ωB97X-D3(BJ) gives gaseous WHCl3⁻ (quartet, anion of: trichlorohydridotungsten) a Hirshfeld charge on W of 0.17 e, a Hirshfeld charge on H of -0.14 e, a Hirshfeld charge per Cl atom of -0.35 e, a net Hirshfeld spin population at the W site of 2.53, a net Hirshfeld spin population at the H site of 0.04 and a Hirshfeld Nα − Nβ for each Cl atom of 0.15.

PBEsol ΔSCF on r2SCAN geometries predicts that an Al atom (bonded to 12 Ti at 2.82 to 3.06 Å; 4.1 Å into the electrode from the electrode's outer plane) in a stack of m-HfO2(001) between two Ti3AlC(001) contacts (remark: atoms' shifts narrowly missed their lab check; one small model of the interface; the stack's own moments are left out; the frozen core made Al's shifts 12% off in test molecules) has an Al 2p BE shift vs. the electrode-interior average of 0.06 eV, an initial-state contribution to the Al 2p core-level shift relative to the mean line inside the electrode of 0.06 eV and a core-hole screening contribution to the Al 2p binding energy shift from the average line position inside the electrode of 0.00 eV.

LDA gives perovskite SrTiO3 with 2 In for Ti and 1 O vacancy in 4 formula units (lowest arrangement found, stress-free, space group Cm, pseudocubic axes a ≤ b ≤ c) (remark: the same calculation in PBEsol on the r2SCAN+rVV10 structure missed its lab check) an optical relative permittivity parallel to a of 4.61, a bb component of the electronic dielectric tensor of 4.68 and a high-frequency dielectric constant along c of 4.45.

RPBE-D3//r2SCAN+rVV10 predicts that GaMe3 adsorbed on β-Si3N4(0001) with 6.0 F and 6.0 NH per nm² (non-dissociative adsorption, θ = 0.67 nm⁻²) (remark: not checked against measurements) has an E_ads (negative for stable adsorption) of -0.46 eV.

HSE06 gives O-deficient site (V_O) with 2 H added, close to the a-HfO2/a-InGaZn4O7 interface (within non-crystalline InGaZn4O7, 1.8 Å from interface no. 1) (remark: one site in one model; this method missed its lab check) an isotropic In-115 hyperfine coupling constant of the atom with the largest spin density, charge state +1 of 6898.3 MHz.

HSE06 (relaxed in HSE06) + transition-state theory with r2SCAN prefactors gives interstitial hydrogen in amorphous gallium zinc oxide (Ga:Zn = 1:2) (remark: a learned potential made the glass; the activation energy is too high, to judge by measurements) a sample-to-sample σ of the diffusion activation energy Ea(D), charge +1, temperature range 100–400 °C of 0.10 eV.

r2SCAN predicts that Mn on Ir's site at the top of the slip by 1/6[11-2] on (111) in Ir [Fm-3m] has a Bader charge of Mn at the site nearest the fault plane of 1.00 e, a nearest-neighbor distance of Mn on the site nearest the fault plane of 2.665 Å, a Bader charge on Mn in the bulk-like region far from the fault of 1.01 e, a Mn nearest-neighbour distance far from the fault plane of 2.706 Å and a relaxation volume at a bulk-like site far from the fault plane of -0.9 Å^3.

PW6B95-D3(BJ)//ωB97X-D3(BJ) gives the reactant complex of the gas-phase abstraction Ru(cymene)(tmm) + CH3 → Ru(cyclo[C(C(CH3)2)CHCHC(CH3)CHCH])(tmm) + CH4 (doublet; cymene: p-cymene, tmm: trimethylenemethane) (remark: not checked against measurements) a H_rel (298 K, separated reactants as zero) of -3.8 kJ mol⁻¹.

PBEsol on HSE06 geometries gives an O vacancy (charge +2; 2.0 Å into the amorphous SiO2 from the interface at the Si face (0001) of 4H-SiC; nearest its centre are O at 1.6 Å, Si at 1.9 Å and C at 2.2 Å) in a stack of nitrided SiO2 on the 4H-SiC{0001} faces (remark: atoms' shifts narrowly missed their lab check; one small model of the interface; atoms move off their sites) a defect-induced O 1s BE shift in the initial-state approximation (one atom, 1.6 Å from the defect center) of 0.63 eV, a defect-induced Si 2p BE shift in the initial-state approximation (one atom, 1.9 Å from the defect center) of 0.34 eV, a defect-induced C 1s BE shift in the initial-state approximation (one atom, 2.2 Å from the defect center) of 0.78 eV, a defect-induced O 1s BE shift in the initial-state approximation (one atom, 2.7 Å from the defect center) of 0.48 eV, a defect-induced Si 2p BE shift in the initial-state approximation (one atom, 2.8 Å from the defect center) of 1.05 eV and a defect-induced Si 2p BE shift in the initial-state approximation (one atom, 2.9 Å from the defect center) of 0.73 eV.

harmonic transition-state theory on RPBE//rev-vdW-DF2 gives the splitting of surface-bound Si2H6 into 2 surface-bound SiH3 fragments on the (110) face of molybdenum already carrying 4.5 N(CH3)2 per square nanometer (A = 1.12 nm²) (remark: the layer rearranges into a higher form than its reference, and a lower one may exist; only an estimate, as no saddle converged) a lg(k_rev/s⁻¹) at 300 °C, site-normalised, unit coverages of -17.2.

r2SCAN predicts that a Ga atom (bonded to 4 O; 3.52 Å from the defect) at interstitial H (charge +1; as a hydroxyl; nearest metals Ga at 2.4 Å, Zn at 2.5 Å, Ga at 2.7 Å, Ga at 2.8 Å and Zn at 2.8 Å) in amorphous Ga-Zn oxide (Ga:Zn = 2:1) (remark: not checked against measurements; a learned potential made the glass; without the cell's charged background, about 0.2 eV higher per unit of positive charge; with the core hole its sign may differ) has a Ga 1s binding energy shift in the initial-state approximation, relative to the Ga mean in the pristine film of 0.29 eV and an initial-state gallium 1s core-electron binding energy minus that of the same atom without the defect of 0.08 eV.

r2SCAN on r2SCAN+rVV10 geometries gives an O atom (in C5H13O2Si; bonded to C and Si; one of 2 alike) of the adsorbed product of the step Si-H* + Si(nPr)(OMe)3 → Si-Si(nPr)(OMe)2* + MeOH on H-terminated Si(100)-(2×1) (one H per dimer atom) (θ = 0.85 nm⁻²) (remark: the product may have lower forms) a ground-state Bader charge of O of -1.39 e, a Bader charge on core-ionised O, counting the hole's positive charge of -0.80 e and a Bader electron gain ΔN of the adsorbate in response to core ionization (overestimates the transferred charge) of 0.56.

r2SCAN gives an O atom (bonded to 1 In and 2 Ga at 1.79 to 2.23 Å) in amorphous InGaZnO4 (cooled at 3 K/ps) (defect-free, quenched sample 5) (remark: such values missed their lab check; a learned potential made the glass) an oxygen-17 quadrupolar coupling C_Q of 5.45 MHz and an EFG tensor asymmetry of 0.52.

r2SCAN-D4/SMD//B3LYP-D4 gives Si–O bond scission in aqueous SiF3-OSi(OH)3, a molecular model of SiO2, by H2O with the aid of H3PO4 (3 additional explicit water molecules, 1 M etchant, associative mechanism) (remark: this method missed its lab check; no saddle was found, so a constrained structure stands in for it) a ΔG‡(TS1) vs. separated reactants (Si–O formation, 25 °C) of 12.9 kJ mol⁻¹.

r2SCAN+rVV10//rev-vdW-DF2 gives CH3CH(CH2)CH3 adlayer on the Al/Ni-terminated NiAl(110) surface (A = 0.94 nm²) (remark: not checked against measurements; the surface itself rearranges; a forced packing, past saturation) a mean reaction energy per adsorbate for forming the adlayer from CH4(g) and H2(g), at 6.4 nm⁻² of 3.69 eV.

HSE06 predicts that a vacancy of C in 4H-SiC [P63mc] (in its lowest form at each charge) (remark: not checked against measurements) has an Ω_rel for q = +2 with EF at the valence-band maximum of -0.3 Å^3, a ΔV_rel (q = +2, EF = EC) of 0.5 Å^3, a rate of change of the formation energy with equibiaxial tensile strain in (001), charge +2, Fermi level at the top of the valence band of -45 meV/% and a strain coefficient of the formation energy for uniaxial stress along [100], tension positive, charge state q = +2, EF = VBM of -18 meV/%.